Compound; Space group; System; Theory; Density of states N(E) averaged over approximately EF ± 0.4 eV [states/eV per atom]
VTiZr6N2; #8; -; BEEF-vdW; 0.998
Al8Cu2IrRu; #21; Pb_Al (next to 11 Al, 2 Cu, 1 Ir and 1 Ru), 1/24 substitution; DFT-PBEsol; 0.391